Hf2CrN3 (Immm), +1.5% biaxial strain in the (001) plane, other dimensions held / DFT (r2SCAN) / ⟨dNN⟩: 2.193 Å / min. Cr–1NN distance: 2.197 Å / longest center-to-vertex distance in the Cr coordination polyhedron: 2.274 Å
Rh₂Sc₃ (P-3m1, no. 164), on the lattice of Sc3Pt2 / DFT (r2SCAN) / ⟨dNN⟩: 2.793 Å / average nearest-neighbor distance at the 11-coordinate Rh site: 2.911 Å
BiSrBS₄ (C2/m, no. 12), +2.4% biaxial strain in the (100) plane, other dimensions held / DFT (r2SCAN) / ⟨dNN⟩: 2.192 Å / min. B–1NN distance: 1.798 Å / longest center-to-vertex distance in the B coordination polyhedron: 1.814 Å
CoV (Pm-3m, no. 221), on the lattice of VRu / DFT (r2SCAN) / ⟨dNN⟩: 2.586 Å / average nearest-neighbor distance at the 8-coordinate Co site: 2.586 Å
AlBP₂ (P-4m2, no. 115), on the lattice of AlBAs2 / hybrid DFT (HSE06) / ⟨dNN⟩: 2.241 Å / average nearest-neighbor distance at the 4-coordinate P site: 2.274 Å
2H-gallium phosphide, +1.5% biaxial strain in the (10-10) plane, other dimensions held / DFT (r2SCAN) / ⟨dNN⟩: 2.373 Å / min. Ga–1NN distance: 2.373 Å / longest center-to-vertex distance in the Ga coordination polyhedron: 2.400 Å
AlPt₂Sc (P6₃/mmc, no. 194), on the lattice of ScPt2Sn / DFT (r2SCAN) / ⟨dNN⟩: 2.731 Å / average nearest-neighbor distance at the 6-coordinate Al site: 2.670 Å
WZr₂Si₆ (C222, no. 21), on the lattice of Ta2WSi6 / DFT (r2SCAN) / ⟨dNN⟩: 2.523 Å / average nearest-neighbor distance at the 10-coordinate Zr site: 2.683 Å
Co₃Fe₂Mn (P4/mmm, no. 123), +2.4% biaxial strain in the (110) plane, other dimensions held / DFT (r2SCAN) / ⟨dNN⟩: 2.460 Å / min. Co–1NN distance: 2.436 Å / longest center-to-vertex distance in the Co coordination polyhedron: 3.095 Å
GaYO₃ (R-3c, no. 167), on the lattice of LaGaO3 / DFT (r2SCAN) / ⟨dNN⟩: 2.061 Å / average nearest-neighbor distance at the 3-coordinate Y site: 2.242 Å
TaZn2 (Immm), on the lattice of TaPd2 / DFT (r2SCAN) / ⟨dNN⟩: 2.734 Å / average nearest-neighbor distance at the 12-coordinate Zn site: 2.798 Å
AuCuCs₂Br₆ (I4/mmm, no. 139), on the lattice of Cs2CuAuI6 / hybrid DFT (HSE06) / ⟨dNN⟩: 2.759 Å
ilmenite-type ZnTiO3 (R-3), +2.25% uniaxial strain along [0001], other dimensions held / DFT (r2SCAN) / ⟨dNN⟩: 1.905 Å / min. Ti–1NN distance: 1.873 Å / longest center-to-vertex distance in the Ti coordination polyhedron: 2.103 Å
MoW₂Ta₂ (I4mm, no. 107), +3% uniaxial strain along [100], other dimensions held / DFT (r2SCAN) / ⟨dNN⟩: 2.783 Å / min. W–1NN distance: 2.750 Å / longest center-to-vertex distance in the W coordination polyhedron: 3.302 Å
Ru₃Pt (Pm-3m, no. 221), on the lattice of PtCu3 / DFT (r2SCAN) / ⟨dNN⟩: 2.605 Å / average nearest-neighbor distance at the 12-coordinate Ru site: 2.605 Å
Mg2Sn (P63/mmc), on the lattice of Mg2Ga / DFT (r2SCAN) / ⟨dNN⟩: 2.958 Å / average nearest-neighbor distance at the 12-coordinate Sn site: 3.076 Å
In₅As₄Sb (I-4, no. 82), +3.6% shear strain between [001] and [110] / DFT (r2SCAN) / ⟨dNN⟩: 2.657 Å / min. Sb–1NN distance: 2.794 Å / longest center-to-vertex distance in the Sb coordination polyhedron: 2.826 Å
BaAuMg2Si (I4mm), on the lattice of BaAuIn2Si / DFT (r2SCAN) / ⟨dNN⟩: 2.867 Å / average nearest-neighbor distance at the 4-coordinate Mg site: 2.831 Å
CaF2-type nickel disilicide, +4.5% shear strain between [110] and [001] / DFT (r2SCAN) / ⟨dNN⟩: 2.305 Å / min. Ni–1NN distance: 2.305 Å / longest center-to-vertex distance in the Ni coordination polyhedron: 2.357 Å
Bi₂In₅Cs (P3m1, no. 156), on the lattice of CsNa5Bi2 / DFT (r2SCAN) / ⟨dNN⟩: 3.243 Å / mean radius of the first coordination shell around the indium site: 3.395 Å
NbNi2 (Immm), on the lattice of NbPt2 / DFT (r2SCAN) / ⟨dNN⟩: 2.792 Å / average nearest-neighbor distance at the 12-coordinate Ni site: 2.816 Å
Mn₂Ge (P6₃/mmc, no. 194), +1% biaxial strain in the (0001) plane, other dimensions held / DFT (r2SCAN) / ⟨dNN⟩: 2.531 Å / min. Ge–1NN distance: 2.476 Å / longest center-to-vertex distance in the Ge coordination polyhedron: 2.806 Å
TiNbZn (Imm2), on the lattice of TiNbAl / DFT (r2SCAN) / ⟨dNN⟩: 2.814 Å / average nearest-neighbor distance at the 12-coordinate Zn site: 2.885 Å
GaAlAsSb (R3m), +1.5% shear strain between [11-20] and [0001] / DFT (r2SCAN) / ⟨dNN⟩: 2.522 Å / min. Sb–1NN distance: 2.596 Å / longest center-to-vertex distance in the Sb coordination polyhedron: 2.670 Å
MgNi₄Sb (C2/m, no. 12), on the lattice of Ni4ZnSb / DFT (r2SCAN) / ⟨dNN⟩: 2.547 Å / average nearest-neighbor distance at the 12-coordinate Mg site: 2.606 Å
SnRh₂Cr (I4/mmm, no. 139), +2% uniaxial strain along [110], other dimensions held / DFT (r2SCAN) / ⟨dNN⟩: 2.743 Å / min. Rh–1NN distance: 2.743 Å / longest center-to-vertex distance in the Rh coordination polyhedron: 2.962 Å
AlInPAs (R3m, no. 160), +1% biaxial strain in the (0001) plane, other dimensions held / DFT (r2SCAN) / ⟨dNN⟩: 2.446 Å / min. In–1NN distance: 2.549 Å / longest center-to-vertex distance in the In coordination polyhedron: 2.652 Å
Sn2STe3 (P-3m1), on the lattice of Mo2STe3 / r²SCAN+rVV10 / ⟨dNN⟩: 2.870 Å / average nearest-neighbor distance at the 6-coordinate Sn site: 2.923 Å
GaNi (Cmcm, no. 63), on the lattice of NbGa / DFT-PBEsol / ⟨dNN⟩: 2.544 Å / average nearest-neighbor distance at the 11-coordinate Ni site: 2.793 Å
Zr₃SSeTe₄ (P3m1, no. 156), +2% biaxial strain in the (0001) plane, other dimensions held / r²SCAN+rVV10 / ⟨dNN⟩: 2.799 Å / min. S–1NN distance: 2.594 Å / longest center-to-vertex distance in the S coordination polyhedron: 2.594 Å
phosphorus (Amm2, no. 38), +2% biaxial strain in the (001) plane, other dimensions held / r²SCAN+D3(BJ) / ⟨dNN⟩: 2.185 Å / min. P–1NN distance: 2.149 Å / longest center-to-vertex distance in the P coordination polyhedron: 2.329 Å
indium monoselenide (Pnnm, no. 58), on the lattice of InS / DFT-PBEsol / ⟨dNN⟩: 2.592 Å / average nearest-neighbor distance at the 3-coordinate Se site: 2.654 Å